First-principles data

| compound | symmetry | case | theory | remark | result |
|---|---|---|---|---|---|
| UMgNa₂Se₄ | P2/m, #10 | - | r2SCAN+rVV10 | - | electron density-of-states effective mass 3.1 m_e; NC (300 K) 1.4e+20 cm⁻³; gap to the next-higher conduction band in the same spin channel 0.21 eV; energy offset to the CBM of the other spin channel 0.93 eV; effective mass (holes) 1.6 m_e; density-of-states mass md* for holes 4.2 m_e |
| Co₁₂Hf₂Si₇ | P6̄, #174 | - | r²SCAN | - | C11 329 GPa; C12 170 GPa; C13 154 GPa; C33 314 GPa; C44 133 GPa |
| Zn₂Pd₃Ti₄ | P3̄m1, #164 | - | r²SCAN | - | magnetization 0.14 T; electron spin polarisation at εF 1 % |
| SnAgPd₆ | P4/mmm, #123 | - | r²SCAN | - | Pd 4d PDOS at EF (states/eV/Pd atom) 0.71; Ag 4d PDOS at EF (states/eV/Ag atom) 0.15; Sn 5s PDOS at EF (states/eV/Sn atom) 0.20; Sn 5p PDOS at EF (states/eV/Sn atom) 0.28 |
| P2Te4O13 | P21/c | - | r2SCAN+rVV10 shifted to the HSE06 gap | - | absorption threshold for vertical transitions at α = 1 μm⁻¹ 4.66 eV; calculated blueshift of the absorption onset from the bandgap 0.15 eV; absorption threshold for vertical transitions at α = 10 μm⁻¹ 5.04 eV; direct-transition absorption coefficient α(589 nm) 0.00 per μm; maximum theoretical PV efficiency for a 0.5-micrometer-thick absorber (direct absorption only) 0.0 % |
| VAsP | C2/m | - | r²SCAN | - | C44 143 GPa; C55 119 GPa; C66 117 GPa; C15 2.3 GPa; C25 26.9 GPa; C35 -20.2 GPa |
| C₃₈H₃₂As₂ | C2, #5 | - | HSE | - | calculated band gap 4.42 eV |
| NiCo₄ | Immm, #71 | - | r²SCAN | - | R(450 nm) 57 %; R(550 nm) 62 %; R(633 nm) 67 %; R(650 nm) 67 % |
| Cr₂PtMnO₈ | Cmmm, #65 | - | r2SCAN+U | - | first-neighbor distance r(Mn–O) 1.88 Å; first-neighbor distance r(Cr–O) 1.91 Å; first-neighbor distance r(Pt–O) 1.94 Å |
| YSc2In | P4/mmm | - | r²SCAN | - | R(450 nm) 37 %; R(550 nm) 51 %; R(633 nm) 60 %; R(650 nm) 61 % |
| AuCu₃Mg₄ | P4/mmm, #123 | - | r²SCAN | - | calculated band gap 0.00 eV |
| AlMnGd₃S₇ | P6₃, #173 | - | r²SCAN | - | mean atomic spin moment μs of gadolinium taken as a share of the overall spin 6.99 μB; mean atomic spin moment μs of manganese taken as a share of the overall spin 4.76 μB |
| Y2Pt2S7 | Fd-3m | - | r²SCAN | - | electron density-of-states effective mass 0.84 m_e; NC (300 K) 1.9e+19 cm⁻³; energy separation to the next conduction band 0.00 eV; effective mass (holes) 0.79 m_e; density-of-states mass md* for holes 2.4 m_e; valence band effective density of states Nv at 300 K 9.2e+19 cm⁻³ |
| YIrO4 | P21/c | - | r2SCAN shifted to the HSE06 gap | - | b-axis refractive index at 589 nm 2.81; refractive index at 589 nm for light polarized at 33° to a 3.64; principal index of refraction at λ = 589 nm with vibration direction 41° from c 4.04 |
| PdIrLa₂Ge₄ | Amm2, #38 | 193Ir Mössbauer parameters | r²SCAN | - | Ir Mössbauer isomer shift with respect to iridium metal 0.27 mm/s |
| In₁₁MgSr | C2/m, #12 | - | r²SCAN | - | resistivity–mean free path product along the worst axis 16.1 ×10⁻¹⁶ Ω m² |
| Fe4CoRhSi2 | P-4m2 | - | r²SCAN | - | occupation n_3d per Fe atom 6.8; normalized first moment of the occupied Fe 3d projected density of states about EF -2.58 eV; occupation n_3d per Co atom 7.9; normalized first moment of the occupied Co 3d projected density of states about EF -2.43 eV; occupation n_4d per Rh atom 8.4; normalized first moment of the occupied Rh 4d projected density of states about EF -3.68 eV |
| PtFr₂Se₂ | Immm, #71 | - | r2SCAN+rVV10 shifted to the HSE06 gap | - | calculated blueshift of the absorption onset from the bandgap 0.62 eV; absorption threshold for vertical transitions at α = 10 μm⁻¹ 3.11 eV; direct-transition absorption coefficient α(589 nm) 0.00 per μm; maximum theoretical PV efficiency for a 0.5-micrometer-thick absorber (direct absorption only) 9.1 % |
| Sn₄RuSr | I4/mcm, #140 | - | r²SCAN | metallic, and in good metals electrons carry most of the heat | Pugh's ratio B/G 1.59; longitudinal elastic wave velocity (vl) 3.74 km s⁻¹; transverse elastic wave velocity vt 2.19 km s⁻¹; average elastic wave velocity vm 2.43 km s⁻¹; Debye characteristic temperature 241 K; glass limit of κ_lat 0.50 W m-1 K-1 |
| Sn₂Ir₃Ge₂ | C2/m, #12 | - | r²SCAN | - | average volume per atom 18.5 Å³ per atom |
| V₃NpCs₂F₁₂ | R3̄m, #166 | - | r2SCAN+U | - | calculated band gap 0.00 eV |
| Po₂Se | P6₃mc, #186 | - | r2SCAN+rVV10 | - | average volume per atom 32.8 Å³ per atom |
| NiRh4Ge2 | R-3m | - | r²SCAN | - | Ni 3d PDOS at EF (states/eV/Ni atom) 1.02; Rh 4d PDOS at EF (states/eV/Rh atom) 0.48; Ge 4s PDOS at EF (states/eV/Ge atom) 0.021; Ge 4p PDOS at EF (states/eV/Ge atom) 0.097 |
| Pd2AuIn | Pmma | - | r²SCAN | - | L* value 80; CIELAB a* -3; CIE 1976 b* coordinate 5; C* (CIELAB color) 5 |
| VHg₂RbBr₈ | P1̄, #2 | - | r2SCAN+rVV10 | - | average volume per atom 31.6 Å³ per atom |
| C₄H₅ON₂Br | P1̄, #2 | - | r2SCAN+rVV10 | - | calculated lowest direct bandgap 4.10 eV |
| C13H14F3NO3 | P21 | - | r2SCAN+rVV10 | - | hull distance 222 meV per atom; cohesive energy (E_coh) 4.84 eV atom⁻¹; crystallographic density Dx 1.52 g/cm^3 |
| NpBa₂Rb₃Te₆ | C2/m, #12 | - | r2SCAN+rVV10 | - | average Bader volume per Rb atom 31.1 Å3; average Bader volume per Ba atom 29.7 Å3; average Bader volume per Np atom 22.5 Å3; average Bader volume per Te atom 55.6 Å3 |
| Ti₂IBrCl₂ | Pmn2₁, #31 | - | r2SCAN+U+rVV10 | - | electron band mass 7.30 m_e |
| Y₄SbPTe₂ | P2/m, #10 | - | r2SCAN+rVV10 | - | occupation n_4d per Y atom 2.1; occupation n_5s per Sb atom 1.5; normalized first moment of the occupied Sb 5s projected density of states about EF -9.95 eV; occupation n_5p per Sb atom 3.9; normalized first moment of the occupied Sb 5p projected density of states about EF -2.99 eV; occupation n_3p per P atom 4.0 |
| ReH₆Cl₁₂ | P1̄, #2 | - | r2SCAN+rVV10 shifted to the HSE06 gap | - | calculated blueshift of the absorption onset from the bandgap 0.04 eV; absorption threshold for vertical transitions at α = 10 μm⁻¹ 1.10 eV; direct-transition absorption coefficient α(589 nm) 0.00 per μm; maximum theoretical PV efficiency for a 0.5-micrometer-thick absorber (direct absorption only) 14.6 % |
| In₃Y₅S | P6₃/mcm, #193 | - | r²SCAN | - | occupation n_4d per Y atom 1.9; normalized first moment of the occupied Y 4d projected density of states about EF -1.89 eV; occupation n_5s per In atom 1.2; normalized first moment of the occupied In 5s projected density of states about EF -5.39 eV; occupation n_5p per In atom 2.5; normalized first moment of the occupied In 5p projected density of states about EF -1.33 eV |